{"compound": "low-density amorphous InGaZnO4 (4.75 g/cm³)", "system": "O atom (bonded to 3 In; 2.98 Å from the defect) at an O vacancy holding one H (charge -1; as H on metal; the missing O was bonded to 3 In; nearest metals In at 2.0 Å, In at 2.6 Å, In at 2.9 Å, Zn at 3.1 Å and In at 3.6 Å)", "method": "r2SCAN meta-GGA", "remark": "not checked against measurements; a learned potential made the glass; metals trap two of the electrons, and in HSE06 such forms are almost never as stable as charge +1; without the cell's charged background, about 0.2 eV higher per unit of positive charge; with the core hole its sign may differ", "initial-state O 1s binding-energy shift (relative to its element's mean in the defect-free film) [eV]": 0.09, "initial-state O 1s binding-energy shift (relative to the same atom without the defect) [eV]": 0.16}